First-principles data

- Sr3Ta2O7 (I4/mmm), neutral Ta vacancy, 24-atom cell, from the pure elements: HSE06 (remark: doubtful: it includes the strain energy of another functional's geometry) energy of formation 4.10 eV
- Fe2Co3Pd3 (P-4m2), neutral cobalt-site vacancy (next to 2 Co, 4 Fe and 6 Pd), supercell size: 32 atoms, reference: pure elements: r2SCAN energy of formation 1.46 eV
- LiTcF6 (Fm-3m), neutral Li vacancy, 32-atom cell, from the pure elements: r2SCAN (remark: doubtful) energy of formation 4.63 eV
- MgScPtCu (F-43m), neutral platinum-site vacancy, supercell size: 32 atoms, reference: pure elements: PET-MAD-S 1.6 (machine-learned potential) energy of formation 2.88 eV